Within r2SCAN, the (110) facet of Zr3RuO (Cmcm, No. 63) (6.3 Å film) is found to have a calculated band-gap energy of 0.00 eV.